Calculations on a pair made of N incorporated on the O sublattice and Si incorporated on the Hf sublattice (N_O–Si_Hf) in monoclinic hafnium dioxide with PBE0 (remark: some electrons of N_O–Si_Hf(-3) may be the host's own; some electrons of Si_Hf(-2) may be the host's own) yield a binding energy (positive if they attract) (N_O(-1) + Si_Hf(-2) → N_O–Si_Hf(-3)) of -0.71 eV.